| Crystal | Case | Method | Remark | Initial-state oxygen 1s core-electron binding energy minus its mean value in the film without defects [eV] | O 1s binding energy shift in the initial-state approximation, relative to the same atom without the defect [eV] |
|---|---|---|---|---|---|
| low-density a-InGaZnO4 model with ρ = 5.24 g·cm⁻³ | O atom (bonded to 2 Ga and 1 Zn; 3.16 Å from the defect) at interstitial H (charge -1; as H on metal; nearest metals Zn at 1.7 Å, Zn at 1.8 Å, In at 3.1 Å, In at 3.4 Å and Zn at 3.7 Å) | r2SCAN | not checked against measurements; a learned potential made the glass; the structure isn't a minimum in HSE06; usually not the lowest form at this charge; includes a lasting rearrangement of the glass; without the cell's charged background, about 0.2 eV higher per unit of positive charge; with the core hole its sign may differ | -0.07 | -0.24 |
| amorphous phase of In-Ga-Zn-O with 1:1:4 cation stoichiometry | O atom (bonded to 1 In and 2 Zn; to 2 In and 2 Zn without the defect; 3.30 Å from the defect) at an O vacancy holding one H (charge +1; as H on metal; the missing O was bonded to 1 In, 1 Ga and 1 Zn; nearest metals In at 1.8 Å, Zn at 2.5 Å, Ga at 2.6 Å, In at 3.2 Å and Zn at 3.4 Å) | r2SCAN | not checked against measurements; a learned potential made the glass; without the cell's charged background, about 0.2 eV higher per unit of positive charge; with the core hole its sign may differ | 0.12 | 0.03 |
| amorphous phase of In-Ga-Zn-O with 2:1:1 cation stoichiometry | O atom (bonded to 1 In, 1 Ga and 2 Zn; 3.34 Å from the defect) at an O vacancy holding one H (charge +1; as H on metal; the missing O was bonded to 3 In and 1 Zn; nearest metals Zn at 1.9 Å, In at 2.2 Å, In at 2.4 Å, In at 2.6 Å and In at 3.5 Å) | r2SCAN | not checked against measurements; a learned potential made the glass; without the cell's charged background, about 0.2 eV higher per unit of positive charge; with the core hole its sign may differ | 0.37 | 0.03 |
| amorphous phase of In-Ga-Zn-O with 4:2:3 cation stoichiometry | O atom (bonded to 2 In and 1 Ga; 3.31 Å from the defect) at an O vacancy holding one H (charge +1; as H on metal; the missing O was bonded to 2 In and 2 Ga; nearest metals Ga at 1.8 Å, Ga at 2.1 Å, In at 2.5 Å, In at 2.5 Å and Zn at 3.2 Å) | r2SCAN | not checked against measurements; a learned potential made the glass; without the cell's charged background, about 0.2 eV higher per unit of positive charge; with the core hole its sign may differ | -0.16 | 0.28 |
| amorphous In-Ga oxide (In:Ga = 1:1) | O atom (bonded to 3 In; 2.71 Å from the defect) at an O vacancy holding two H (charge 0; as two H on metals; the missing O was bonded to 2 In and 1 Ga; nearest metals Ga at 1.9 Å, In at 2.1 Å, In at 2.2 Å, Ga at 3.6 Å and In at 3.7 Å) | r2SCAN | not checked against measurements; a learned potential made the glass; with the core hole its sign may differ | -0.26 | 0.21 |